Simulation summary

With DFT-r2SCAN, we obtain for CdHg₅S₂Se₄ in P1, #1 (biaxially strained by +1% in the (001) plane, cell otherwise fixed) an energy relative to the unstrained cell of 2.011 meV/atom and a mean in-plane stress, positive in tension of 1.118 GPa. With DFT-PBEsol, we obtain for gamma-Si₃N₄ (+4.5% strain along the [111] axis, no transverse cell relaxation) an energy relative to the unstrained cell of 36.43 meV/atom and a uniaxial stress, positive in tension of 30.35 GPa. With MACE-MPA-0 (machine-learned potential), we obtain for the calcium ruthenium oxide CaRuO₄ in I4₁/a, #88 ((001)-plane biaxial strain: +0.5%) an energy relative to the unstrained cell of 0.254 meV/atom and a mean in-plane stress, positive in tension of 0.591 GPa. Calculations on the zinc telluride ZnTe ([001] axis strained uniaxially by -1.2%) with DFT-PBEsol yield an energy relative to the unstrained cell of 0.660 meV/atom and a uniaxial stress, positive in tension of -0.502 GPa. Calculations on wurtzite MgTe in P63mc (-0.75% biaxial strain in the (0001) plane) with PET-OMAD-S+D3(BJ) (machine-learned potential) yield an energy relative to the unstrained cell of 0.637 meV/atom and a mean in-plane stress, positive in tension of -0.436 GPa. With DFT-PBEsol, we obtain for BeAl₂Te₃Se in P1, #1 ([100] axis strained uniaxially by +1.5%) an energy relative to the unstrained cell of 0.785 meV/atom and a uniaxial stress, positive in tension of 0.641 GPa. Calculations on ordered Sc₀.₅In₀.₅N in I4₁/amd, #141 ((001)-plane biaxial strain: +0.75%) with PET-MAD-S 1.6+D3(BJ) (machine-learned potential) yield an energy relative to the unstrained cell of 1.411 meV/atom and a mean in-plane stress, positive in tension of 2.498 GPa. With PET-OMat-S (machine-learned potential), we obtain for beta-Ge₃N₄ ((10-10)-plane biaxial strain: -3%) an energy relative to the unstrained cell of 24.64 meV/atom and a mean in-plane stress, positive in tension of -10.64 GPa. Calculations on the rubidium silver rhodium hydride Rb₂AgRhH₆ in P-3m1, #164 ((0001)-plane biaxial strain: -1.5%) with mBEEF yield an energy relative to the unstrained cell of 1.539 meV/atom and a mean in-plane stress, positive in tension of -0.794 GPa. Calculations on SnGe₄SSe₄ in R3m, #160 ([0001] axis strained uniaxially by -3%) with DFT (LDA) (remark: doubtful: it relaxed to a cell whose proportions differ from the given one's by over 8%) yield an energy relative to the unstrained cell of 3.284 meV/atom and a uniaxial stress, positive in tension of -1.630 GPa. Calculations on the indium gallium aluminum nitride InGaAl₂N₄ in I-4, #82 ((001)-plane biaxial strain: +3%) with DFT-PBEsol yield an energy relative to the unstrained cell of 13.59 meV/atom and a mean in-plane stress, positive in tension of 6.089 GPa. Calculations on ScCa2BiO6 in R3 (+1.12% shear strain between [0001] and [11-20]) with DFT-PBEsol yield an energy relative to the unstrained cell of 0.358 meV/atom and a shear stress of 0.779 GPa. Calculations on the sodium palladium oxide Na₂Pd₃O₄ in Immm, #71 ([001] axis strained uniaxially by -1%) with MACE-MPA-0 (machine-learned potential) yield an energy relative to the unstrained cell of 0.557 meV/atom and a uniaxial stress, positive in tension of -1.429 GPa. Calculations on ScGaAl2N4 in P-42m (-4.5% uniaxial strain along [001], other dimensions held) with AM05 yield an energy relative to the unstrained cell of 17.77 meV/atom and a uniaxial stress, positive in tension of -10.96 GPa. Calculations on FrInO2 in I-42d (-2% uniaxial strain along [100]) with SCAN+rVV10 yield an energy relative to the unstrained cell of 1.941 meV/atom and a uniaxial stress, positive in tension of -1.284 GPa. With PET-MAD-S 1.6 (machine-learned potential), we obtain for Ba6SrCa2Zn3 in Cmm2 (+3% biaxial strain in the (001) plane) an energy relative to the unstrained cell of 7.143 meV/atom and a mean in-plane stress, positive in tension of 0.819 GPa. Calculations on TeO₂ in Fdd2, #43 ([010] axis strained uniaxially by +1%) with DFT-r2SCAN yield an energy relative to the unstrained cell of 0.523 meV/atom and a uniaxial stress, positive in tension of 1.153 GPa. Calculations on the hafnium zirconium platinum selenide HfZrPtSe₆ in P3m1, #156 ((0001)-plane biaxial strain: +1%) with sX-LDA yield an energy relative to the unstrained cell of 2.263 meV/atom and a mean in-plane stress, positive in tension of 1.649 GPa. Calculations on the lithium strontium copper fluoride LiSrCuF₆ in P312, #149 ([1-100] axis strained uniaxially by +2.25%) with SevenNet-0 (machine-learned potential) yield an energy relative to the unstrained cell of 0.720 meV/atom and a uniaxial stress, positive in tension of 0.718 GPa. With AM05, we obtain for the tantalum oxide Ta₂O₅ in C2/m, #12 (biaxially strained by +2% in the (100) plane, cell otherwise fixed) an energy relative to the unstrained cell of 8.735 meV/atom and a mean in-plane stress, positive in tension of 3.766 GPa. Calculations on the magnesium molybdenum nitride MgMoN₂ in P6₃/mmc, #194 ([0001] axis strained uniaxially by +1%) with PET-OMat-S (machine-learned potential) yield an energy relative to the unstrained cell of 1.367 meV/atom and a uniaxial stress, positive in tension of 4.369 GPa. With DFT-PBEsol, we obtain for the magnesium zirconium nitride MgZrN₂ in I4₁/amd, #141 ((001)-plane biaxial strain: -1%) an energy relative to the unstrained cell of 3.292 meV/atom and a mean in-plane stress, positive in tension of -4.698 GPa. With DFT-PBEsol, we obtain for BaZnBO₃F in P-6, #174 ((11-20)-plane biaxial strain: +2%) an energy relative to the unstrained cell of 4.373 meV/atom and a mean in-plane stress, positive in tension of 2.526 GPa. Calculations on ordered AlP₀.₅As₀.₅ in Pmc2₁, #26 (+1.5% strain along the [100] axis, no transverse cell relaxation) with PET-OMat-S (machine-learned potential) yield an energy relative to the unstrained cell of 2.089 meV/atom and a uniaxial stress, positive in tension of 1.991 GPa.